Simulation summary

HSE06 run on orthorhombic RuIrScAs₂ [No. 22] (remark: doubtful: it includes the strain energy of another functional's geometry) finished: mixing enthalpy with respect to I4/mmm ScRu₂As₂ and I4/mmm ScIr₂As₂ = -29.68 meV atom⁻¹